{"formula": "a single Al adatom on monolayer WS2", "case": "unreacted with the surface", "xc": "rev-vdW-DF2", "remark": "the same calculation in r2SCAN+rVV10 missed its lab check", "single-atom adsorption strength relative to the gas-phase atom (higher = more strongly bound) [eV]": 1.18}
{"formula": "cubic diamond (carbon)", "case": "point defect O_i", "xc": "DFT-r2SCAN", "Bader charge on O for defect charge state q = 0 [e]": -1.38}
{"formula": "Mo(110) with half a monolayer of O adsorbed at three-fold hollows in a (2×1) pattern", "case": "O atom (bonded to C, and to 2 Mo of the surface) of intact adsorbed CF3COOH, coverage 0.89 per nm²", "xc": "RPBE ΔSCF on r2SCAN+rVV10 geometries", "remark": "its lab check passed, but had no case like this; at best metastable, as a reacted form is lower", "O 1s core-level binding energy relative to E_F (calibrated against one experimental peak) [eV]": 532.78}
{"formula": "4H-carborundum", "case": "point defect Pb_Si, 4H polytype, hexagonal (h) Si site, neutral, averaged over directions", "xc": "PBEsol (partly with r2SCAN force constants) + T-matrix and Boltzmann transport", "remark": "the same calculation in r2SCAN missed its lab check; from a small supercell, whose images affect the defect strongly", "defect concentration at which κ_latt(300 K) is 10% below its defect-free value [cm^-3]": 9.6e+17, "defect concentration at which κ_latt(300 K) is 50% below its defect-free value [cm^-3]": 2.9e+19}
{"formula": "[MoOF2(OH)3]²⁻ anion in water", "case": "octahedral, doublet", "xc": "B3LYP-D4/C-PCM with no outer waters", "maximum harmonic vibrational wavenumber [cm-1]": 3805}
{"formula": "α-cristobalite SiO2(101) surface with a single-silanol density of 4.9 nm⁻²", "case": "reaction O-MoCl3(OH)* + H2O → O-MoCl2(OH)2* + HCl (co-reactant's ligand exchange; following O-H* + MoCl5 → O-MoCl4* + HCl and then O-MoCl4* + H2O → O-MoCl3(OH)* + HCl; the grafted Mo is bonded to one O of the surface), 1.63 nm² cell", "xc": "transition-state theory on HSE06-D3(BJ)//r2SCAN+rVV10 with a ωB97M-V cluster correction", "remark": "r2SCAN+rVV10 missed its lab check on barriers; the products lie above the transition state", "base-10 logarithm of the rate constant (s⁻¹) at 400 °C, with the adsorbed state as the initial state": 5.1}
{"formula": "a-Si3N4 with an areal density of 4.3 per nm² for NH2 and 4.3 per nm² for NH", "case": "reaction [C2HN3]H* + RuO4 → [C2HN3]ORuO2(OH)* at a full inhibitor layer of 1,2,4-triazole (bound by triazole + NH2* → C2H2N3* + NH3; 3.4 per nm²), less one molecule per cell,, 1.16 nm² cell", "xc": "HSE06-D3(BJ)//r2SCAN+rVV10", "remark": "not checked against measurements; its edge-sharing tetrahedra may be unusually reactive; one patch of a glass that a learned potential made; the slab has a lower form", "apparent activation energy relative to the separated reactants [eV]": 0.47, "activation barrier from the adsorbed state [eV]": 1.10, "energy of the adsorbed products relative to the separated reactants [eV]": -2.36}
{"formula": "N on O's site in amorphous Ga-Zn oxide (Ga:Zn = 5:1)", "case": "at an O site originally bonded to Ga at 1.83 Å, Ga at 1.84 Å, Ga at 1.92 Å", "xc": "HISS", "remark": "a learned potential made the glass; not checked against measurements, and a related check on crystals missed; a single hole may be bound too weakly; one site in one model", "U_eff [eV]": 0.19}
{"formula": "pristine Cu(111) against a β-Si3N4(0001) surface carrying 6.0 OH and 6.0 NH groups per nm²", "case": "initial uptake of HfCl4 after the inhibitor (dimethylamino)trimethylsilane (100 Pa; a full layer wherever it stays), precursor at 10 Pa", "xc": "transition-state theory on optB88-vdW//r2SCAN+rVV10 (no better than guessing on published processes)", "remark": "r2SCAN+rVV10 missed its lab check on sticking probabilities; first steps on ideal surfaces, not a film's selectivity; the limits are for a further step that takes 1 s or no time; the slab has a lower form; this approach missed its lab check on selectivity; uptake on hydroxylated Si3N4 is rough", "lower limit of log10(uptake rate on Cu(111) / uptake rate on hydroxylated Si3N4) at 150 °C": 7.7, "lower limit of log10(uptake rate on Cu(111) / uptake rate on hydroxylated Si3N4) at 250 °C": 4.1, "lower limit of log10(uptake rate on Cu(111) / uptake rate on hydroxylated Si3N4) at 350 °C": 1.7, "upper limit of log10(uptake rate on Cu(111) / uptake rate on hydroxylated Si3N4) at 150 °C": 15.7, "upper limit of log10(uptake rate on Cu(111) / uptake rate on hydroxylated Si3N4) at 250 °C": 13.7, "upper limit of log10(uptake rate on Cu(111) / uptake rate on hydroxylated Si3N4) at 350 °C": 12.2}
{"formula": "ordered Hf0.5Zr0.5O2", "sg": "No. 7", "case": "H_i-V_Zr, polar orthorhombic phase, Hf and Zr in alternate (001) planes, charge -3, C1 symmetry, local vibrational mode: the highest of 2, mainly a stretch of O-H", "xc": "DFT-r2SCAN", "fraction of the mode's kinetic energy localized on the defect's H atom": 0.94, "fraction of the mode's kinetic energy on one O atom 0.97 Å from the defect H atom": 0.06}
{"formula": "the aqueous cleavage of the Si-O bond of Si(OH)F2-OSiH3 (a cluster model of SiO2) by HF with H3O⁺", "case": "3 further explicit waters, etchant at 1 mol/L, its parts already together, associative path", "xc": "PBE0-D3(BJ)/SMD//B3LYP-D4", "remark": "this method missed its lab check", "free energy of activation ΔG_act (25 °C, max. rise from reactants or any prior minimum) [kJ mol⁻¹]": 52.1, "log10(k_Eyring/s⁻¹) per bond at 25 °C with 1 mol/L pre-associated etchant": 3.7}
{"formula": "the gas-phase reaction WCl4 + SiH4 → WHCl3 + SiH3Cl", "xc": "transition-state theory on r2SCAN-D4//PBE0-D3(BJ)", "remark": "not checked against measurements; oxidative addition wasn't searched", "log10 k_eff (s⁻¹) per molecule at 100 Pa co-reactant pressure and 200 °C": -4.6, "log10 k_eff (s⁻¹) per molecule at 100 Pa co-reactant pressure and 300 °C": -3.2, "log10 k_eff (s⁻¹) per molecule at 100 Pa co-reactant pressure and 400 °C": -2.2}